First-principles data

rVV10 run on SnGeSe2, free-standing 2D crystal finished: electron affinity = 3.47 eV
optPBE-vdW run on Ge3Si2(001) (space group I41/amd, tetragonal), film thickness: 13.9 Å, termination: H finished: electron affinity = 3.87 eV
r2SCAN+D3(BJ) run on Bi2In2Sb2Te9 (space group C2/m, monoclinic), free-standing 2D crystal, 1-layer slab finished: electron affinity = 4.73 eV
r2SCAN run on rubidium scandium mercury bromide RbScHgBr6 (space group P312, trigonal), (11-20)-oriented surface, 10.6 Å thick finished: electron affinity = 4.72 eV